crystal, space group, case, theory, computed E_g [eV]
trigonal MgCd₂SeTe₂, P3m1, under uniaxial strain of -0.8% in the [11̄00] direction, PBEsol, 0.79